intermetallic FeAgZn6 (No. 123) was studied in r²SCAN, where its K0 equals 109 GPa.

nickel rhodium niobium oxide (NiRhNbO6) (No. 102) was studied in r²SCAN+U, where its K0 equals 197 GPa.

strontium platinum antimonide (Sr2Pt2Sb) (No. 15) was studied in r²SCAN+rVV10, where its K0 equals 76 GPa.

barium rhodium silicide (BaRh6Si4) (No. 187) was studied in r²SCAN, where its K0 equals 187 GPa.

Within r²SCAN, intermetallic Ag5In2Ga2 (No. 12) is found to have a K0 of 73 GPa.

MgPdPtAl (F-43m) was studied in r²SCAN, where its K0 equals 153 GPa.

intermetallic Nb5In2 (No. 12) was studied in r²SCAN, where its K0 equals 151 GPa.

Within r²SCAN, calcium rhodium boride (CaRh3B2) (No. 191) is found to have a K0 of 207 GPa.